Computed values

amorphous HfF4, ligand transfer F* + Zn(C2H5)2 → C2H5* + ZnF(C2H5), which hands C2H5 to a top Hf atom (originally bonded to 6 F), 1.39 nm² cell; r²SCAN+rVV10 (remark: one site of one small amorphous model); new C–Hf bond length in the product: 2.16 angstrom